Simulation summary

AlGa₂In₉Se₁₂ (space group P31m) | PBE+D3(BJ) | formation energy -0.50 eV per atom